At the optB88-vdW//r2SCAN+rVV10 level, the reaction Hf(OiPr)4 → Hf(OiPr)3* + OiPr* (Hf(OiPr)4 = tetraisopropoxohafnium) at a full inhibitor layer of butanethiol (bound by BuSH → C4H9* + S* + ½ H2; 2.7 per nm²), less one molecule per cell, on bare W(110) (1.48 nm² cell) (remark: not checked against measurements; a higher saddle may lie on the way; an unconfirmed saddle; the inhibitors move aside, over an unknown barrier) shows a transition-state energy relative to the separated reactants of -1.40 eV, an activation energy from the adsorbed state of 0.81 eV and an inhibitor-induced shift in transition-state energy (inhibited minus uninhibited surface, each at its best site) of 1.66 eV. At the optB88-vdW//r2SCAN+rVV10 level, the reaction [C2H3O2]* + TiCl4 → Cl* + [C2H3O2]TiCl3 at a full inhibitor layer of acetic acid (bound by AcOH + OH* → C2H3O2* + H2O; 3.4 per nm²), less one molecule per cell, on amorphous SiO2 film surface with an areal OH density of 4.1/nm² (lateral cell area: 1.45 nm²) (remark: not checked against measurements; an unconfirmed saddle; one patch of a glass that a learned potential made; the slab has a lower form) shows a transition-state energy relative to the separated reactants of 0.49 eV and an activation energy from the adsorbed state of 1.33 eV.